## AsKSe<sub>2</sub> (Cc), Cl incorporated on the Se sublattice (site 2 of 4), substitution level 1/16
r2SCAN meta-GGA results
ΔE<sub>sub</sub>: -0.24 eV

## Ta-Ni compound TaNi<sub>3</sub> (P6<sub>3</sub>/mmc), Nb incorporated on the Ta sublattice, substitution level 1/6
DFT (PBEsol) results
ΔE<sub>sub</sub>: 0.21 eV

## Sr<sub>2</sub>AlNbO<sub>6</sub> (strontium aluminum niobium oxide) (Fm-3m), Co incorporated on the Nb sublattice, substitution level 1/4
DFT (PBEsol) results
ΔE<sub>sub</sub>: 8.50 eV

## V<sub>3</sub>Ga<sub>2</sub>C (vanadium gallium carbide) (P4<sub>1</sub>32), Si incorporated on the Ga sublattice, substitution level 1/8
SevenNet-0+D3(BJ) (machine-learned potential) results
ΔE<sub>sub</sub>: -0.47 eV

## ZrNiAuAl (P-6m2), Li substituting for Ni, 1 in 8
HSE06 hybrid DFT results
ΔE<sub>sub</sub>: 0.89 eV

## Mn-Co-Al compound Mn<sub>2</sub>CoAl<sub>3</sub> (P4/mmm), Ge incorporated on the Al sublattice (12-fold site), substitution level 1/12
MACE-MPA-0 (machine-learned potential) results
ΔE<sub>sub</sub>: 0.48 eV

## Cs<sub>2</sub>SnHgBr<sub>6</sub> (cesium tin mercury bromide) (Fm-3m), In incorporated on the Sn sublattice, substitution level 1/4
SCAN+rVV10 results
remark: doubtful: it includes the strain energy of another functional's geometry
ΔE<sub>sub</sub>: -0.78 eV

## UAl3 (Pm-3m), Si substituting for Al, 1 in 24
r2SCAN meta-GGA results
remark: not the ground state; doubtful: it includes the strain energy of another functional's geometry
ΔE<sub>sub</sub>: -0.14 eV

## AlPSZn (R3m), B incorporated on the Zn sublattice, substitution level 1/16
HSE06 hybrid DFT results
remark: doubtful
ΔE<sub>sub</sub>: 4.12 eV

## Mg<sub>2</sub>BiVO<sub>6</sub> (magnesium bismuth vanadium oxide) (Cmcm), Se incorporated on the O sublattice (4-fold site), substitution level 1/24
optB86b-vdW results
remark: doubtful: it includes the strain energy of another functional's geometry
ΔE<sub>sub</sub>: 4.31 eV

## InGaPAs (P2221), Sb substituting for As, 1 in 8
vdW-DF2 results
ΔE<sub>sub</sub>: 0.49 eV

## ZrNi<sub>4</sub>P<sub>2</sub> (zirconium nickel phosphide) (P4<sub>2</sub>/mnm), Hf incorporated on the Zr sublattice, substitution level 1/4
DFT-LDA results
remark: doubtful: it includes the strain energy of another functional's geometry
ΔE<sub>sub</sub>: 0.28 eV

## WAs<sub>2</sub> (tungsten arsenide) (C2/m), Hf incorporated on the W sublattice, substitution level 1/12
PET-OMAD-S (machine-learned potential) results
ΔE<sub>sub</sub>: -2.02 eV

## Hf<sub>2</sub>Zr<sub>3</sub>Sb<sub>3</sub> (hafnium zirconium antimonide) (P6<sub>3</sub>/mcm), Ta incorporated on the Hf sublattice, substitution level 1/8
MS1 results
remark: doubtful: it includes the strain energy of another functional's geometry
ΔE<sub>sub</sub>: 0.85 eV

## NbAs2 (C2/m), Al substituting for As (8-fold site), 1 in 24
DFT (PBEsol) results
remark: doubtful
ΔE<sub>sub</sub>: 1.64 eV

## Fe<sub>11</sub>Si<sub>5</sub> (iron silicide) (Pm-3m), Bi incorporated on the Fe sublattice (next to 8 Fe), substitution level 1/22
r2SCAN meta-GGA results
ΔE<sub>sub</sub>: 5.06 eV

## HfNb<sub>2</sub>B<sub>4</sub> (hafnium niobium boride) (Immm), Ga incorporated on the B sublattice (9-fold site), substitution level 1/20
r2SCAN+SOC results
ΔE<sub>sub</sub>: 2.38 eV

## Ta-Pt-Ni compound TaPt<sub>2</sub>Ni (Pmmn), Ti incorporated on the Ta sublattice, substitution level 1/8
r2SCAN+SOC results
remark: doubtful: it includes the strain energy of another functional's geometry
ΔE<sub>sub</sub>: -0.41 eV

## Mg<sub>3</sub>Nb<sub>6</sub>O<sub>11</sub> (magnesium niobium oxide) (P-3m1), Rh incorporated on the Mg sublattice (4-fold site), substitution level 1/6
SOGGA results
ΔE<sub>sub</sub>: 6.47 eV

## Mg-Pd-Sn compound Mg<sub>2</sub>Pd<sub>3</sub>Sn<sub>3</sub> (P6<sub>3</sub>/mcm), Li incorporated on the Mg sublattice, substitution level 1/8
DFT (PBEsol) results
ΔE<sub>sub</sub>: -0.22 eV

## HfNbCoSi<sub>2</sub> (hafnium niobium cobalt silicide) (C2/m), Ge incorporated on the Si sublattice (next to 3 Co, 4 Hf, 1 Nb and 1 Si), substitution level 1/12
r2SCAN+SOC results
remark: doubtful: it includes the strain energy of another functional's geometry
ΔE<sub>sub</sub>: 0.77 eV

## HfSnS<sub>4</sub> (hafnium tin sulfide) (P3m1), Nb incorporated on the Hf sublattice (site 1 of 2), substitution level 1/6
HSE06+D3(BJ) results
remark: doubtful: it includes the strain energy of another functional's geometry
ΔE<sub>sub</sub>: 2.62 eV

## Ga<sub>2</sub>SeTe<sub>2</sub> (Cc), As incorporated on the Se sublattice, substitution level 1/6
r2SCAN+D3(BJ)-ATM results
ΔE<sub>sub</sub>: 1.52 eV

## Mg2ScZn (P4mm), Al substituting for Zn, 1 in 8
MACE-MPA-0 (machine-learned potential) results
ΔE<sub>sub</sub>: 0.12 eV

## Cd<sub>4</sub>Hg<sub>3</sub>S<sub>6</sub>Se (P1), Te incorporated on the S sublattice (site 6 of 6), substitution level 1/12
DFT-LDA results
remark: doubtful: it includes the strain energy of another functional's geometry
ΔE<sub>sub</sub>: 0.61 eV

## α-P<sub>2</sub>W, Sn incorporated on the W sublattice, substitution level 1/12
DFT (PBEsol) results
ΔE<sub>sub</sub>: 4.07 eV

## BaPd<sub>6</sub>Sb<sub>4</sub> (barium palladium antimonide) (P-6m2), Cd incorporated on the Sb sublattice (9-fold site), substitution level 1/12
DFT-LDA results
remark: doubtful: it includes the strain energy of another functional's geometry
ΔE<sub>sub</sub>: 0.73 eV

## TaNb<sub>2</sub>MoC<sub>2</sub> (tantalum niobium molybdenum carbide) (P3m1), Zr incorporated on the Ta sublattice, substitution level 1/4
SevenNet-0 (machine-learned potential) results
ΔE<sub>sub</sub>: -0.15 eV

## GeSi<sub>2</sub>Sn<sub>2</sub> (P-1), In incorporated on the Ge sublattice, substitution level 1/6
r2SCAN meta-GGA results
ΔE<sub>sub</sub>: 0.29 eV

## Sc<sub>3</sub>ZrSn<sub>2</sub>N<sub>2</sub> (scandium zirconium tin nitride) (P3m1), Mo incorporated on the Zr sublattice, substitution level 1/4
BEEF-vdW results
remark: doubtful: it includes the strain energy of another functional's geometry
ΔE<sub>sub</sub>: 2.24 eV

## CKNSe (P2<sub>1</sub>/c), Cs incorporated on the K sublattice, substitution level 1/8
DFT-LDA results
remark: doubtful: it includes the strain energy of another functional's geometry
ΔE<sub>sub</sub>: -0.08 eV

## tetrataenite (FeNi), Co incorporated on the Fe sublattice, substitution level 1/16
SevenNet-l3i5 (machine-learned potential) results
ΔE<sub>sub</sub>: 0.15 eV